First-principles data

r2SCAN molecular dynamics gives one impact of a neutral 25 eV Cl atom on pristine (100) facet of TiN (incident along the normal, on a line that passes 1.08 Å from N at the top and 1.12 Å from Ti 0.2 Å below the top, slab at 0 K) (remark: the total energy wasn't well conserved; one trajectory, not a mean) a maximum recoil energy of any Ti target atom of 8.65 eV and a maximum recoil energy of any N target atom of 3.31 eV.